Within binary-encounter-Bethe (BEB) theory on Hartree-Fock orbitals with an ωB97M-V threshold, gaseous BiBr (name: bismuth monobromide) (remark: not checked against measurements) is found to have a total ionization cross section at an incident electron energy of 70 eV of 9.28 Å², a total ionization cross section at an incident electron energy of 100 eV of 8.38 Å², a total ionization cross section at an incident electron energy of 200 eV of 5.99 Å², a total ionization cross section at an incident electron energy of 500 eV of 3.24 Å² and a total ionization cross section at an incident electron energy of 1000 eV of 1.90 Å².
Within binary-encounter-Bethe (BEB) theory on Hartree-Fock orbitals with an ωB97M-V threshold, gaseous Mg(SH)2 (name: bis(sulfanyl)magnesium) (remark: not checked against measurements) is found to have a total ionization cross section at an incident electron energy of 70 eV of 11.1 Å², a total ionization cross section at an incident electron energy of 100 eV of 10.1 Å², a total ionization cross section at an incident electron energy of 200 eV of 7.39 Å², a total ionization cross section at an incident electron energy of 500 eV of 4.05 Å² and a total ionization cross section at an incident electron energy of 1000 eV of 2.39 Å².